Calculations on a Cd-on-Al substitution (Cd_Al) in C15 lanthanum dialuminide (site fraction 1/32) with DFT (PBEsol) yield a substitution energy of 0.27 eV.